DFT results

According to r2SCAN, an O vacancy (charge +1; the missing O was bonded to 4 In; nearest metals In at 2.1 Å, In at 2.2 Å, In at 2.3 Å, In at 2.7 Å and Ga at 3.6 Å) in amorphous In-Ga oxide (In:Ga = 2:1) (remark: not checked against measurements; a learned potential made the glass; this form is never the stable one in HSE06) has a standard deviation of the whole ESR pattern from In, Ga and H hyperfine splittings of 229.5 mT, a standard deviation of the whole ESR pattern from In, Ga and H hyperfine splittings (without the nucleus that adds most) of 117.9 mT and a participation ratio of the spin (as a share of a cell of about 180 atoms) of 0.058.
According to HISS, the Sn_Si–v_O complex in alpha-quartz silica (P3₂21) (spin magnetic moments of 0 and 1 μB in charge states 0 and -1, respectively) (remark: such values missed their lab check) has a vertical photoionization energy (electron release from charge -1) of 3.46 eV and a vertical emission energy if radiative (hole capture at charge -1) of 5.52 eV.
According to scalar-relativistic CCSD(T), an isolated pair of neutral O and Zn atoms (lowest electronic state found, classical scattering by the repulsive part of the potential, by centre-of-mass energy) (remark: not checked against measurements) has a momentum-transfer cross section (at 100 eV) of 2.24 Å², a momentum-transfer cross section (at 300 eV) of 1.27 Å², a momentum-transfer cross section (at 1000 eV) of 0.618 Å² and a momentum-transfer cross section (at 3000 eV) of 0.279 Å².
According to r2SCAN with semicore states, an O atom (bonded to 3 In and 1 Zn at 1.95 to 2.23 Å) (the lower in coupling of 2 such) in non-crystalline In–Ga–Zn oxide with [In]:[Ga]:[Zn] = 10:1:1 (pristine structure from quench run 2) (remark: such values missed their lab check; a learned potential made the glass) has a quadrupole coupling C_Q of ¹⁷O of -2.16 MHz.